Calculations on a Ga atom (bonded to 4 O at 1.85 to 1.89 Å) in In-Ga-O in the amorphous phase (In:Ga at. ratio 1:5) (non-defective cell, melt-quench realization 5) with r2SCAN (remark: such values missed their lab check; a learned potential made the glass) yield a gallium-71 quadrupolar coupling C_Q of 13.5 MHz and an EFG asymmetry parameter η of 0.59. Calculations on a Ga atom (bonded to 4 O; 3.53 Å from the defect) at an O vacancy holding one H (charge -1; as H on metal; the missing O was bonded to 1 In and 2 Ga; nearest metals Ga at 1.8 Å, Ga at 2.0 Å, In at 2.5 Å, Zn at 3.3 Å and Ga at 3.4 Å) in amorphous In-Ga-Zn oxide (In:Ga:Zn = 1:4:1) with r2SCAN (remark: such values missed their lab check; a learned potential made the glass; it may ionize in a larger cell; metals trap two of the electrons, and in HSE06 such forms are almost never as stable as charge +1) yield a gallium-71 quadrupolar coupling C_Q of -20.9 MHz and an EFG asymmetry parameter η of 0.41. Calculations on a Ga atom (neighbours O at 1.80, 1.81, 1.85 and 1.86 Å; nearest metal Zn at 2.97 Å; 2.17 Å from the defect) at interstitial H (charge +1; as a hydroxyl; nearest metals Ga at 2.2 Å, Zn at 2.3 Å, Zn at 2.3 Å, Zn at 2.7 Å and Zn at 2.8 Å) in a-In–Ga–Zn–O with cation ratio In:Ga:Zn = 1:3:6 with r2SCAN (remark: such values missed their lab check; a learned potential made the glass; includes a lasting rearrangement of the glass) yield a gallium-71 quadrupolar coupling C_Q of 9.8 MHz and an EFG asymmetry parameter η of 0.77. With LAK on r²SCAN geometries, we obtain for a Ga atom (bonded to 4 O; 3.42 Å from the defect) at an O vacancy holding two H (charge 0; as two H on metals; the missing O was bonded to 1 In, 1 Ga and 1 Zn; nearest metals Ga at 1.8 Å, Zn at 1.9 Å, In at 2.2 Å, Ga at 3.2 Å and Ga at 3.5 Å) in amorphous In-Ga-Zn oxide (In:Ga:Zn = 3:2:1) (remark: such values missed their lab check; a learned potential made the glass) a gallium-71 quadrupolar coupling C_Q of 19.4 MHz. Calculations on a Ga atom (bonded to 4 O; 3.77 Å from the defect) at an O vacancy (charge +2; the missing O was bonded to 3 In and 1 Ga; nearest metals In at 2.1 Å, Ga at 2.4 Å, In at 2.5 Å, In at 2.7 Å and Ga at 3.3 Å) in In-Ga-O in the amorphous phase (In:Ga at. ratio 3:1) with HSE06 on r²SCAN geometries (remark: such values missed their lab check; a learned potential made the glass; the sign means little, as η is near 1) yield a gallium-71 quadrupolar coupling C_Q of -6.1 MHz. Calculations on a Ga atom (bonded to 4 O; 3.90 Å from the defect) at an O vacancy holding one H (charge -1; as H on metal; the missing O was bonded to 3 Ga; nearest metals Ga at 1.5 Å, Ga at 1.5 Å, Ga at 1.8 Å, Ga at 3.3 Å and Ga at 3.5 Å) in Ga-Zn-O in the amorphous phase (Ga:Zn at. ratio 5:1) with HSE06 on r²SCAN geometries (remark: such values missed their lab check; a learned potential made the glass; metals trap two of the electrons) yield a gallium-71 quadrupolar coupling C_Q of -13.4 MHz. Calculations on a Ga atom (neighbours O at 1.86, 1.90, 1.91 and 1.99 Å; H at 1.63 Å; nearest metal Ga at 3.00 Å; 1.63 Å from the defect) at an O vacancy with one H 2.9 Å away (charge -1; as H on metal; the missing O was bonded to 2 In and 2 Ga; the metals nearest to the vacant site are Zn at 0.9 Å, In at 2.2 Å, In at 2.4 Å, Ga at 2.6 Å and Zn at 3.4 Å) in a-In–Ga–Zn–O with cation ratio In:Ga:Zn = 2:3:1 with LAK on r²SCAN geometries (remark: such values missed their lab check; a learned potential made the glass; metals trap two of the electrons, and in HSE06 such forms are almost never as stable as charge +1) yield a gallium-71 quadrupolar coupling C_Q of 10.8 MHz and an EFG asymmetry parameter η of 0.86. With HSE06 on r²SCAN geometries, we obtain for a Ga atom (bonded to 4 O at 1.83 to 1.90 Å) in amorphous Ga-Zn oxide (Ga:Zn = 1:1) (defect-free, quenched sample 3) (remark: such values missed their lab check; a learned potential made the glass) a gallium-71 quadrupolar coupling C_Q of 21.7 MHz. Calculations on a Ga atom (bonded to 4 O; 3.00 Å from the defect) at an O vacancy (charge 0; the missing O was bonded to 1 In and 2 Ga; nearest metals In at 1.8 Å, Ga at 1.8 Å, Ga at 2.7 Å, Ga at 3.0 Å and In at 3.6 Å) in In-Ga-O in the amorphous phase (In:Ga at. ratio 2:1) with HSE06 on r²SCAN geometries (remark: such values missed their lab check; a learned potential made the glass; the structure isn't a minimum in HSE06; it may ionize in a larger cell) yield a gallium-71 quadrupolar coupling C_Q of 25.6 MHz. Calculations on a Ga atom (bonded to 4 O; 3.11 Å from the defect) at interstitial H (charge +1; as a hydroxyl; nearest metals Ga at 2.4 Å, Ga at 2.7 Å, Ga at 3.1 Å, Ga at 3.3 Å and Ga at 3.3 Å) in amorphous Ga2O3 with r2SCAN (remark: such values missed their lab check; a learned potential made the glass) yield a gallium-71 quadrupolar coupling C_Q of -21.6 MHz and an EFG asymmetry parameter η of 0.18. Calculations on a Ga atom (neighbours O at 1.88, 1.91, 1.92 and 1.93 Å; H at 1.72 Å; nearest metal Ga at 2.83 Å; 1.72 Å from the defect) at interstitial H (charge -1; as H on metal; nearest metals Ga at 1.7 Å, In at 2.1 Å, Ga at 2.5 Å, Ga at 3.1 Å and Ga at 3.4 Å) in In-Ga-O in the amorphous phase (In:Ga at. ratio 1:2) with HSE06 on r²SCAN geometries (remark: such values missed their lab check; a learned potential made the glass; usually not the lowest form at this charge) yield a gallium-71 quadrupolar coupling C_Q of 23.3 MHz and an EFG asymmetry parameter η of 0.33. Calculations on a Ga atom (bonded to 4 O; 3.00 Å from the defect) at an O vacancy (charge 0; the missing O was bonded to 2 In, 1 Ga and 1 Zn; nearest metals Ga at 1.6 Å, In at 1.9 Å, Zn at 2.3 Å, In at 2.7 Å and Ga at 3.0 Å) in a-In–Ga–Zn–O with cation ratio In:Ga:Zn = 1:1:2 with r2SCAN (remark: such values missed their lab check; a learned potential made the glass; includes a lasting rearrangement of the glass) yield a gallium-71 quadrupolar coupling C_Q of 9.9 MHz and an EFG asymmetry parameter η of 0.89.